DFT results

1. indium(III) nitride (InN), substitutional Ti on the In site, charge +1, no free-carrier scattering, 1e20 defects/cm³, averaged over directions: PBEsol (partly with r²SCAN force constants) + T-matrix and Boltzmann transport (remark: the same calculation in r2SCAN missed its lab check on dopants that give free carriers; the defect's scattering is probably a little low; from a small supercell, whose images affect the defect strongly; the host's gap nearly or wholly closes in this functional) lattice thermal conductivity at 300 K (with only the defect's force-constant change) 78.2 W/(m K)
2. adsorbate-free rutile-type SnO2(110), ordered monolayer of the phosphonic acid C8H19O3P (R-PO(OH)2 → RPO3H* + H*, R = octyl, H* on a surface anion): BEEF-vdW on rev-vdW-DF2 geometries (remark: not checked against measurements; sensitive to the slab's thickness; a small difference, which magnifies errors; at one density or more, not every molecule is bonded to the surface; at one density or more, a proton has passed between the heads, so the equation gives their average form) reaction energy per added molecule (on going from 3.11 to 4.66 per nm², negative if favourable) -1.2 eV
3. transition state of the gas-phase ligand exchange Ti(N(CH3)2)4 + SiH(CH3)3 → TiH(N(CH3)2)3 + Si(CH3)3(N(CH3)2), singlet path: ωB97X-D3(BJ) Ti-N distance (breaking bond) 2.06 Å, Ti-N Mayer bond order (breaking bond) 0.65, Si-H distance (breaking bond) 1.56 Å, Si-H Mayer bond order (breaking bond) 0.61, Ti-H distance (forming bond) 1.92 Å, Ti-H Mayer bond order (forming bond) 0.28
4. interstitially incorporated Ag in amorphous ZrSiO4, charge -1, Fermi level at mid-gap, mean over cells' lowest sites: DD-PBE0 on r²SCAN geometries (remark: not checked against measurements; a learned potential made the glass) solution energy (against a free Ag atom) 1.52 eV
5. Ru(0001)-(2×2) with 0.25 ML of O in hcp sites, C atom (in a molecule with no bond to the surface; bonded to 3 H and O) of intact adsorbed SiMe3(OMe), coverage 0.99 per nm²: PBEsol ΔSCF on r²SCAN+rVV10 geometries (remark: its lab check passed, but had no case like this) core-level C 1s binding energy (from the Fermi level, calibrated to one measured line) 285.95 eV
6. aqueous conversion of [Ce(C6H4O2)2(OH)(H2O)]²⁻ (roughly trigonal prismatic, doublet, ligand bound by 4 phenolic O) to [Ce(C6H4O2)2(OH)(H2O)2]²⁻ (octahedral, doublet, ligand bound by 3 phenolic O), balanced by liquid water; ligand, in any protonation state: catecholate: ωB97M-V/SMD//B3LYP-D4 with no outer waters (remark: not checked against measurements) standard Gibbs energy change at 25 °C 15.6 kJ/mol
7. α-cristobalite SiO2(101) with 4.9 single Si-OH groups per nm², reaction O-Fe(acac)2* + H2O → O-Fe(OH)(acac)* + Hacac (co-reactant's ligand exchange; following O-H* + Fe(acac)3 → O-Fe(acac)2* + Hacac; the grafted Fe is bonded to one O of the surface), 1.63 nm² cell: transition-state theory on r²SCAN+rVV10 (remark: this method missed its lab check on barriers; a higher saddle may lie on the way; a lower path may exist; the products lie above the transition state) log10 of the rate constant of crossing the barrier in s⁻¹ (from the adsorbed state, 300 °C) 5.1, log10 of the rate constant of crossing the barrier in s⁻¹ (from the adsorbed state, 400 °C) 6.2
8. bare IrO2(110), etch step SF6(g) → 3 F (each on 1 Ir) + SF3 (on 1 O) (SF6 breaking its S-F bond), 1.20 nm² cell: rev-vdW-DF2//r²SCAN+rVV10 (remark: not checked against measurements; a structure isn't fully relaxed) activation barrier (from the adsorbed state) 0.00 eV, transition-state energy (relative to the separated reactants) -0.39 eV, overall barrier (largest rise from any state to a later one) 0.00 eV